formula; method; remark; result
SiHI on Mo(110); r2SCAN+rVV10//rev-vdW-DF2; "the same calculation in rev-vdW-DF2 missed its lab check; some starts fell apart, so it may be short-lived"; formation energy relative to SiH4(g), HI(g) and H2(g) -2.95 eV
Ni/Si-terminated NiSi(111) with adsorbed cyclo-CH(SiI2)CHCHCHCH; rev-vdW-DF2; this method missed its lab check; formation energy with HI(g), SiH4(g), CH4(g) and H2(g) as reference species 1.78 eV
CHCHCHCC(ads) on CoSi2(111) with Si termination; rev-vdW-DF2; this method missed its lab check; E_form using CH4 gas and H2 gas as references 6.74 eV
CHCHC adsorbed on the Si-terminated C54 TiSi2(111) surface; r2SCAN+rVV10//rev-vdW-DF2; the same calculation in rev-vdW-DF2 missed its lab check; E_form using CH4 gas and H2 gas as references 4.09 eV